[r²SCAN+rVV10] Li2MgTeBr2 (Cmc21, orthorhombic): ΔEf = -1.45 eV/atom
[r2SCAN] Li6BeO4 (P-4m2, tetragonal): ΔEf = -2.02 eV/atom
[r2SCAN] RbCuO2 (Cmcm, orthorhombic): ΔEf = -1.14 eV/atom
[LDA] Ba5Ga (P4/mmm): ΔEf = -0.12 eV/atom
[HSE06] Sr2La2N3H (R-3m): ΔEf = -0.98 eV/atom
[r2SCAN] Y2C2H3 (C2/m, monoclinic): ΔEf = -0.51 eV/atom
[r²SCAN+rVV10] Cs2LiPdI5 (P4/mmm, tetragonal): ΔEf = -1.16 eV/atom
[HSE06] CsGeF3 (R3m, rhombohedral): ΔEf = -2.51 eV/atom
[r2SCAN] CaCl2F8 (P4/mcc, tetragonal): ΔEf = -1.60 eV/atom
[r2SCAN] KIr(SO4)2 (C2/m): ΔEf = -1.42 eV/atom
[PBEsol] Zr2CuZn (Fm-3m): ΔEf = -0.19 eV/atom
[r2SCAN] RuBe3 (Pmmn): ΔEf = -0.40 eV/atom